Computed values

EAM (force field) predicts that η2-AlCu (+1.6% uniaxial strain along [100]) has a ΔE vs. the undeformed cell of 2.116 meV/atom and an applied uniaxial stress (σ > 0 for tension) of 3.174 GPa. DFT (PBE) gives WO3 [Pm-3m] (-1% uniaxial strain along [110]) a ΔE vs. the undeformed cell of 1.019 meV/atom and an applied uniaxial stress (σ > 0 for tension) of -2.353 GPa. DFT (PBE) gives CuH [P63mc] (+2% biaxial strain in the (10-10) plane, other dimensions held) a ΔE vs. the undeformed cell of 5.241 meV/atom and an average in-plane stress (tensile positive) of 4.848 GPa. PET-OMat-S (machine-learned potential) gives MgNiCr4O8 [F-43m] (+3.6% biaxial strain in the (111) plane) a ΔE vs. the undeformed cell of 25.66 meV/atom and an average in-plane stress (tensile positive) of 10.04 GPa.